Computed values

DFT (r2SCAN) gives RuTa on amorphous HfO2 (remark: a learned potential made the glass) a work function of the parted electrode of 4.11 eV and a unrelaxed work of separation of 3.19 J/m².

r2SCAN+rVV10 with HSE06 band edges predicts that the 2D heterostructure ZrSSe/Mo0.5W0.5Se2 (remark: this method failed a lab check: barrier for holes) has a hole barrier from the lower sheet into the upper of 0.831 eV.

r2SCAN+rVV10 gives the 2D heterostructure PbBi2Te4/ZrSe2 a binding energy of 13.7 meV/Å², a spacing of 3.48 Å and an interface dipole of -0.128 eV.

r2SCAN+rVV10 gives K(110) on HfC(001) (rock salt structure) a work of separation of 0.680 J/m², a work of adhesion (at most twice the metal's surface energy) of 0.265 J/m², a contact angle of 0 degrees and a spacing of 2.95 Å.

r2SCAN+rVV10 gives a cubic ScS(100)/SiO2(001) (I-42d) stack, lattice match 2 a shortest distance across of 1.88 Å.

r2SCAN+rVV10 predicts that an orthorhombic Bi2GeO5(100)/hexagonal ZnO(11-20) stack has a work of separation of 2.13 J/m², a shortest distance across of 1.96 Å and an interface dipole of 0.219 eV.

r2SCAN+rVV10 with HSE06 band edges gives cubic Pr2O3(110)/cubic Ge(110) (remark: 4f levels left out) a valence offset (film less substrate) of -3.63 eV and a conduction offset (film less substrate) of 0.747 eV.

r2SCAN+rVV10 predicts that a tetragonal CoSn2(100)/cubic HfO2(111) stack has a shortest distance across of 2.19 Å and an interface dipole of 0.140 eV.

r2SCAN+rVV10 predicts that a fcc Cu(100)/monoclinic Y2GeO5(110) stack has a shortest distance across of 2.03 Å and an interface dipole of -0.0615 eV.

r2SCAN+rVV10 gives an α-Al(100)/monoclinic SrGa4O7(110) stack (remark: this method failed a lab check: work of separation) a work of separation of 1.66 J/m².

r2SCAN+rVV10 gives Cu(001) on top of tetragonal zirconia-structured HfO2(101) a spacing of 1.71 Å.

r2SCAN+rVV10 gives a hexagonal Ti2GaC(10-10)/cubic BN(110) stack a shortest distance across of 2.05 Å and an interface dipole of -0.536 eV.

r2SCAN+rVV10 with HSE06 band edges predicts that P42/mnm MgF2(101) on Cmc21 Mg2PN3(100) has a valence offset (film less substrate) of -4.54 eV and a conduction offset (film less substrate) of -0.0580 eV.

DFT (r2SCAN) gives Ba3Zr2O7 [I4/mmm] a net magnetic moment of 0.00 μB/atom.

r2SCAN+rVV10 gives I-42m V3S(110) on I-42d MgSiAs2(110) (remark: this method failed a lab check: work of separation) a work of separation of 1.91 J/m².

r2SCAN+rVV10 predicts that a hexagonal C(0001)/α-W(111) stack has a work of separation of 1.07 J/m², a shortest distance across of 2.19 Å and a contact potential of 0.143 eV.